Computed values

Formula & Space group & Case & Functional & Remark & Result \\
\hline
As$_{2}$PS$_{6}$ & P-31m & - & rev-vdW-DF2 & - & DOS near E$_{F}$ (about ±0.4 eV) 0.308 states/eV per atom; Voigt–Reuss–Hill shear modulus 13.88 GPa; Young's modulus (Voigt–Reuss–Hill average) 36.18 GPa; frequency of the highest optical mode at Γ in the computed cell 431.9 cm^-1; Voigt-Reuss-Hill Poisson ratio ν$_{VRH}$ 0.304 \\
Ca3PBr3 & Pm-3m & Cu substituting for Ca, 4.76% Cu & GGA-PBEsol & doubtful: the moment doesn't fit the electron count, so bands are partly filled on this k-mesh & net spin magnetic moment per cell 0.674 μB; maximum site-projected spin moment 0.275 μB \\
VCo & Pm-3m & - & HSEsol & - & DOS near E$_{F}$ (about ±0.4 eV) 0.285 states/eV per atom; spin polarisation in the vicinity of the Fermi level 61.80 %; maximum site-projected spin moment 1.809 μB \\
CaY$_{2}$HfAs$_{4}$ & P2/m & Sc atom occupying a Hf lattice site (Sc$_{Hf}$), 1/4 substitution & GGA-PBEsol & - & DOS near E$_{F}$ (about ±0.4 eV) 0.214 states/eV per atom \\
PbTl$_{2}$OsO$_{6}$ & R-3 & Zr atom occupying a Tl lattice site (Zr$_{Tl}$), 1/6 substitution & PBEsol+SOC & doubtful: the moment doesn't fit the electron count, so bands are partly filled on this k-mesh & net spin magnetic moment per cell 0.633 μB; maximum site-projected spin moment 0.257 μB; maximum absolute local orbital moment 0.058 μB \\
Ca$_{3}$Ni$_{7}$Ge$_{2}$ & R-3m & - & MACE-MPA-0 (machine-learned potential) & - & Voigt–Reuss–Hill shear modulus 43.58 GPa; Young's modulus (Voigt–Reuss–Hill average) 111.5 GPa; elastic constant C$_{11}$ 133.9 GPa; elastic constant C$_{12}$ 49.00 GPa; elastic constant C$_{13}$ 56.66 GPa; elastic constant C$_{33}$ 174.4 GPa \\
MgSn$_{4}$Te$_{5}$ & C2/m & neutral Te-site vacancy (V$_{Te}$) (site 2 of 3), 30-atom host supercell, chemical potentials taken from the elemental phases & DFT-LDA & - & E$_{f}$ 2.1 eV \\
(110)-oriented Ta$_{4}$Ir$_{5}$Zn surface & P4/mmm & 8.1-Å-thick slab & PET-OMat-S (machine-learned potential) & - & E$_{surf}$ 2.5 J/m^2 \\
(001)-oriented K$_{2}$HgTe$_{2}$ surface & C2/m & 8.4-Å-thick slab & GGA-PBEsol & - & ionization potential (IP) 4.0 eV \\
La$_{2}$PdSi$_{3}$ & Fmmm & Ca atom occupying a La lattice site (Ca$_{La}$) (next to 4 Pd and 8 Si), 1/8 substitution & r2SCAN+SOC & - & DOS near E$_{F}$ (about ±0.4 eV) 0.398 states/eV per atom \\
Mg$_{2}$Sc$_{2}$Ag$_{3}$Zn & P-4m2 & neutral Ag antisite on the Mg site (Ag$_{Mg}$), 32-atom host supercell, chemical potentials taken from the elemental phases & SG4 & doubtful: it includes the strain energy of another functional's geometry & E$_{f}$ 0.4 eV \\
RhPt2Bi4 & C2/m & (001) surface, 6.1 Å film & MS1 & doubtful & DOS near E$_{F}$ (about ±0.2 eV) 0.659 states/eV per atom \\
YInAlN3 & P21 & neutral Al vacancy, 36-atom cell & GW (G0W0 from HSE06) & doubtful & theoretical largest E$_{g}$ near the Fermi energy 1.895 eV; theoretical highest occupied to lowest unoccupied eigenvalue gap 1.895 eV \\
(100)-oriented NiAu$_{2}$In surface & I4/mmm & 8.1-Å-thick slab & BEEF-vdW & doubtful & DOS near E$_{F}$ (about ±0.2 eV) 0.560 states/eV per atom \\
CaIn2Ga2 & I4/mmm & (100) surface, 4.6 Å film & r2SCAN meta-GGA & - & E$_{surf}$ 0.6 J/m^2 \\
Al$_{4}$HfZr$_{2}$C$_{6}$ & R-3m & - & GGA-PBEsol & - & elastic constant C$_{33}$ 390.5 GPa; elastic constant C$_{44}$ 133.0 GPa; Voigt-Reuss-Hill Poisson ratio ν$_{VRH}$ 0.222; longitudinal acoustic velocity (polycrystalline average) 8.134 km s⁻¹; transverse sound velocity v$_{t}$ of the polycrystalline aggregate 4.863 km s⁻¹; Debye characteristic temperature from elastic data 701.2 K \\
Au$_{4}$Cu$_{3}$In & C2/m & neutral Au antisite on the In site (Au$_{In}$), 32-atom supercell & TM & doubtful & DOS near E$_{F}$ (about ±0.4 eV) 0.321 states/eV per atom \\
(100)-oriented SrCuGaN surface & P4/nmm & 15.0-Å-thick slab & r2SCAN meta-GGA & - & mean distance to the closest neighbouring atom 2.153 angstrom; film thickness measured between the outermost atomic centers 13.38 angstrom; shortest nearest-neighbor distance 1.785 angstrom \\
(110)-oriented TaV$_{4}$Mo$_{5}$ surface & P4/mmm & 8.7-Å-thick slab & r2SCAN meta-GGA & - & E$_{surf}$ 2.8 J/m^2 \\
Ge$_{8}$Si$_{5}$C$_{3}$ & Cm & neutral C-site vacancy (V$_{C}$) (site 1 of 3), 48-atom supercell & GFN1-xTB (tight binding) & - & DOS near E$_{F}$ (about ±0.4 eV) 0.194 states/eV per atom \\
Ba$_{6}$RhSb$_{2}$ & P31m & - & HSE06 hybrid DFT & - & DOS near E$_{F}$ (about ±0.4 eV) 0.697 states/eV per atom \\
SrAuZn2Sn & I4mm & (100) surface, 8.9 Å film & HSE06 hybrid DFT & doubtful & DOS near E$_{F}$ (about ±0.2 eV) 0.249 states/eV per atom \\
Fr$_{5}$CuO$_{2}$Po & P4/mmm & - & HSE06 hybrid DFT & - & theoretical largest E$_{g}$ near the Fermi energy 1.353 eV; theoretical highest occupied to lowest unoccupied eigenvalue gap 1.353 eV \\
Nb$_{5}$CoRu$_{5}$Pt & Imm2 & - & SevenNet-0 (machine-learned potential) & doubtful: it relaxed to a cell whose proportions differ from the given one's by over 8% & transverse sound velocity v$_{t}$ of the polycrystalline aggregate 1.456 km s⁻¹; Debye characteristic temperature from elastic data 197.3 K \\
Ni2CuSb & Fm-3m & neutral Ni vacancy, 32-atom cell & vdW-DF3-opt1 & - & DOS near E$_{F}$ (about ±0.4 eV) 0.534 states/eV per atom \\
YAg$_{6}$Al$_{4}$ & P-6m2 & neutral Ag self-interstitial (Ag$_{i}$), 33-atom host supercell, chemical potentials taken from the elemental phases & r2SCAN+SOC & doubtful: it includes the strain energy of another functional's geometry & E$_{f}$ 1.6 eV \\
(11-20)-oriented Na$_{5}$HCl$_{4}$ surface & R-3m & 5.8-Å-thick slab & HSE06 hybrid DFT & - & film thickness measured between the outermost atomic centers 4.021 angstrom; shortest nearest-neighbor distance 2.395 angstrom \\
Ru$_{4}$Ir & R-3m & Cu atom occupying an Ir lattice site (Cu$_{Ir}$), 1/7 substitution & r2SCAN meta-GGA & - & substitution energy 0.7 eV \\
Zn$_{4}$S$_{2}$SeTe & I-4 & Sb atom occupying a Se lattice site (Sb$_{Se}$), 1/5 substitution & r2SCAN+rVV10 & - & substitution energy 2.6 eV \\
PtAgF$_{6}$ & P-31c & - & HSE06 hybrid DFT & - & formation enthalpy -1.3 eV atom⁻¹ \\
RbKS & Pnma & (010) surface, 9.9 Å film & r2SCAN+D4+SOC & - & CBM depth below vacuum 1.0 eV \\
(11-20)-oriented Mo$_{3}$MnAl$_{2}$C$_{2}$ surface & P3m1 & 7.4-Å-thick slab & r2SCAN meta-GGA & doubtful & WF 4.0 eV \\